crystal	symmetry	functional	width of the transparency window above the lowest plasmon [eV]	width of the photon-energy interval showing hyperbolic behaviour [eV]	metric chroma (C*)	CIELAB lightness	a*	yellowness (b*)
O₃RbTc	Pm3̄m	r2SCAN	0.00	0.00	47	46	45	-12
HfNaSSe	R3̄m	r2SCAN+rVV10	0.43	1.16	17	47	-14	-10
CuLi₂Si	F4̄3m	r2SCAN	0.66	0.00	78	83	12	77
Cl₂Th	R3̄m	r2SCAN	0.00	1.43	38	69	9	37
BaMg2IrH8	P-3m1	r2SCAN+rVV10	1.24	0.09	17	26	0.00	-17
BiNa₂Pb	Fm3̄m	r2SCAN+rVV10	0.50	0.00	1	95	-1	0.00
BrTe₄Tl₂	Cmmm	r2SCAN+rVV10	0.00	2.45	13	86	-5	13
AcBiTe	P4/nmm	r2SCAN	0.00	1.54	12	54	9	-9
Ag₃BCs₂H₄	P3m1	r2SCAN+rVV10	0.41	1.41	27	79	-6	26
BaKNb₂O₆	Fm3̄m	r2SCAN	2.25	0.00	24	21	-3	-24
CsCu₄S₃	P4/mmm	r2SCAN+rVV10	0.00	0.34	10	53	-9	5
Ag₂ClCs₂	P4/mmm	r2SCAN	1.10	2.32	17	76	-4	17
LiHfS2	P-3m1	r2SCAN+rVV10	0.64	1.25	35	43	30	-19
Na₂O₆Ta₃	P6̄2m	r2SCAN+rVV10	1.89	0.73	8	48	0.00	-8
Cd₂MgPt	Fm3̄m	r2SCAN	0.00	0.00	27	70	26	-7
BrCsF	P4/mmm	r2SCAN	4.44	3.29	1	66	0.00	1
BrSZr	Pmmn	r2SCAN	0.26	1.91	21	60	20	5
H₃Li₄	P4/mmm	r2SCAN	0.01	0.00	5	43	-2	-5
AuCsRb	C2/m	r2SCAN	0.00	0.00	6	38	5	-4
AgBaSn	P6₃/mmc	r2SCAN+rVV10	0.00	0.06	36	81	-8	35
double perovskite Ba₂MgO₆Re	-	r2SCAN	2.06	0.00	9	45	0.00	-9
HgS₂Ta	Pbcm	r2SCAN+rVV10	0.00	0.85	3	59	2	-3
LiS₂Zr	R3̄m	r2SCAN	0.72	1.10	27	44	2	-27
Li6NiZn2Si3	Imm2	r2SCAN	0.00	0.00	23	60	-6	-22
LiInI	C2/m	r2SCAN+rVV10	1.38	2.98	3	84	0.00	3
BrFOW	Immm	r2SCAN+rVV10	0.81	2.40	29	71	11	27
AlReO2F4	P4/mmm	r2SCAN+rVV10	0.78	2.86	3	84	-1	3
KO₆Sb₂Sr	Fm3̄m	r2SCAN	2.16	0.00	88	50	64	61
Ba₂PtRb₂	R3̄m	r2SCAN+rVV10	0.00	0.00	29	71	-4	29
BaGaN	P4/nmm	r2SCAN+rVV10	0.12	0.12	7	57	4	-6
FSTi	Pmmn	r2SCAN	0.66	1.88	25	61	8	24
H₃Lu	P6₃/mmc	r2SCAN+rVV10	1.10	0.28	2	60	-2	0.00